With DFT-HSE06, we obtain for SrO2 in P-6m2 a calculated bandgap energy of 3.74 eV. With r2SCAN+rVV10, we obtain for Cu5GaO3S in P21/c a calculated bandgap energy of 0.40 eV. Calculations on Ba2Sm2Fe4O11 in P4/mmm, tetragonal with DFT-HSE06 (remark: 4f levels left out) yield a calculated bandgap energy of 2.83 eV. With DFT-HSE06, we obtain for MgHgZn2S4 in I-4, tetragonal a calculated bandgap energy of 2.60 eV. Calculations on CaMg5Bi3 in Amm2, orthorhombic with DFT-r2SCAN yield a calculated bandgap energy of 0.00 eV. With DFT-HSE06, we obtain for CsSbO2 in C2/c, monoclinic a calculated bandgap energy of 3.42 eV. With DD-RSH-CAM with spin-orbit coupling, we obtain for KNa2Sb in Fm-3m, cubic a calculated bandgap energy of 1.64 eV. When it is measured, the band gap is 1.0 eV (cubic, p-type photocathode). With DFT-HSE06, we obtain for LiBeAl2Sb3 in P6_3, hexagonal a calculated bandgap energy of 1.32 eV. Calculations on YCu in Cmcm, orthorhombic with DFT-r2SCAN yield a calculated bandgap energy of 0.00 eV. Experiment gives YCu (B2 (CsCl type), Pm-3m) a band gap of 0 eV (a metal, no gap). Calculations on Fe3V2O8 in Cmc2_1, orthorhombic with DFT-HSE06 yield a calculated bandgap energy of 2.01 eV. With r2SCAN+U, we obtain for BaSrTiF6 in Imm2, orthorhombic a calculated bandgap energy of 2.35 eV. Calculations on yttrium zirconate in Cm, monoclinic with DFT-HSE06 yield a calculated bandgap energy of 5.21 eV.